YCr3(BO3)4 in R32 | HSE06 | sizes of the largest moments within atomic spheres (Cr): 2.46 μB